Computed values

According to hybrid DFT (HSE06), a Sr-on-Ba substitution (Sr_Ba) in Rh₃BaGe₂ (P6/mmm) (1-in-6 replacement) has a mean density of states in a window of roughly ±0.4 eV centred on E_F of 0.276 states/eV per atom.
At the HISS level, a Cd-on-In substitution (Cd_In) in InCrHf₂ (P4/mmm) (1-in-8 replacement) shows a mean density of states in a window of roughly ±0.4 eV centred on E_F of 0.330 states/eV per atom.
According to hybrid DFT (HSE06), Ir substituting for Ge in Ti4Co7Ge6 (Im-3m) (1 in 12) has a mean density of states in a window of roughly ±0.4 eV centred on E_F of 0.259 states/eV per atom.
At the N12 level, RuCaO₃ (P6₃22) shows a mean density of states in a window of roughly ±0.4 eV centred on E_F of 0.593 states/eV per atom, an isotropic shear modulus μ (Hill approximation) of 55.88 GPa, a Young's modulus E in the Hill approximation of 144.6 GPa, a C11 of 155.7 GPa, a C12 of 81.87 GPa and a C13 of 63.16 GPa.
According to HSEsol, Au substituting for Pd in CaMgPd2Ga2 (P-3m1) (1 in 12) has a mean density of states in a window of roughly ±0.4 eV centred on E_F of 0.342 states/eV per atom.
At the hybrid DFT (HSE06) level, VNb₄C₂N₃ (P3m1) shows a mean density of states in a window of roughly ±0.4 eV centred on E_F of 0.373 states/eV per atom.
At the DFT (r2SCAN) level, a Fe-on-W substitution (Fe_W) in W₂B (I4/mcm) (6.25% Fe substitution) shows a mean density of states in a window of roughly ±0.4 eV centred on E_F of 0.477 states/eV per atom, a spin polarization near the Fermi level of -5.80 %, a total spin magnetic moment of the cell of 2.135 Bohr magnetons and a maximum site-projected spin moment of 2.463 Bohr magnetons.
According to DFT (r2SCAN), ordered Sr₀.₅Ca₀.₅RhGe (P4mm) has a mean density of states in a window of roughly ±0.4 eV centred on E_F of 0.546 states/eV per atom.
At the DFT (PBEsol) level, a neutral Si-on-Mn antisite (next to 11 Mn and 1 Si) in Mn8Si (I4/mmm) (27-atom cell) (remark: doubtful: two programs disagree under PBEsol) shows a mean density of states in a window of roughly ±0.4 eV centred on E_F of 1.165 states/eV per atom and a total spin magnetic moment of the cell of 1.835 Bohr magnetons.
According to BEEF-vdW, Pt₂Ir₃La (P6/mmm) has a mean density of states in a window of roughly ±0.4 eV centred on E_F of 0.844 states/eV per atom.
At the r2SCAN+rVV10 level, Zn substituting for Ge (site 1 of 3) in HfCo6Ge4Si2 (P312) (1 in 12) (remark: doubtful: the cells may differ in a second way, such as a distortion that only some of them made, so their differences needn't come from the stated change) shows a mean density of states in a window of roughly ±0.4 eV centred on E_F of 0.508 states/eV per atom.
At the BEEF-vdW level, a Co-on-Pt substitution (Co_Pt) (next to 4 Pt and 8 W) in PtW (Amm2) (1-in-18 replacement) shows a mean density of states in a window of roughly ±0.4 eV centred on E_F of 0.642 states/eV per atom.
According to DFT (r2SCAN), HfBi3 (Cmcm) has a mean density of states in a window of roughly ±0.4 eV centred on E_F of 0.517 states/eV per atom, an isotropic shear modulus μ (Hill approximation) of 25.77 GPa, a Young's modulus E in the Hill approximation of 67.92 GPa, a ν (Hill average) of 0.318, a polycrystalline longitudinal sound velocity of 2.846 km/s and a transverse elastic wave velocity in the polycrystal of 1.471 km/s.
According to rVV10, neutral Se on the S site (Se_S) (site 5 of 5) in ordered HfTaS₂.₅Se₁.₅ (P3m1) (cell size N_atoms = 36) has a mean density of states in a window of roughly ±0.4 eV centred on E_F of 0.362 states/eV per atom.
According to DFT-LDA, a Se-on-As substitution (Se_As) (site 3 of 3) in Al₅BN₃As₃ (P3m1) (1-in-12 replacement) has a mean density of states in a window of roughly ±0.4 eV centred on E_F of 0.126 states/eV per atom.
At the HISS level, a Bi-on-Ge substitution (Bi_Ge) (site 6 of 6) in SnSi₆CGe₆ (Cm) (1-in-18 replacement) shows a mean density of states in a window of roughly ±0.4 eV centred on E_F of 0.047 states/eV per atom.